First-principles data

[DFT-r2SCAN] Zn2Cu4Si2Se5S3 (space group P1, triclinic): me* = 0.18 m0
[r²SCAN+D3(BJ)-ATM] Y3LaCa3O9 (space group R3, rhombohedral): me* = 0.54 m0
[DFT-r2SCAN] Mg4SnGeO8 (space group F-43m): me* = 0.33 m0
[r²SCAN+D3(BJ)] AlGa2As2P (space group Cm, monoclinic) (remark: doubtful): me* = 0.19 m0
[MGGAC] AlGa2InSb4 (space group R3m, rhombohedral): me* = 0.16 m0
[DFT-PBEsol] Ag2KAsCl6 (space group R-3, rhombohedral): me* = 0.94 m0
[DFT-HSE06] MgBeGe2As4 (space group I-42m, tetragonal): me* = 0.13 m0
[MS0] AuLaO (space group P4/nmm, tetragonal) (remark: doubtful: the gap is so narrow that the bands may be inverted): me* = 0.17 m0